Calculations on W5Si3 [I4/mcm] (at 12 GPa) with HSEsol yield a density of states N(E) averaged over approximately E_F ± 0.4 eV of 0.403 states/eV per atom. With LDA, we obtain for Mg₃IrO₆ [R-3] (+2% biaxial strain in the (0001) plane, other dimensions held) a density of states N(E) averaged over approximately E_F ± 0.4 eV of 0.625 states/eV per atom. Calculations on MoRu₅CoAl₅ [I-4m2] with rSCAN yield a density of states N(E) averaged over approximately E_F ± 0.4 eV of 0.426 states/eV per atom. Calculations on La₃ScSb₅ [P6₃/mcm] with r2SCAN (remark: doubtful: the k-mesh, or the interpolation on it, may be too coarse) yield a density of states N(E) averaged over approximately E_F ± 0.4 eV of 0.330 states/eV per atom.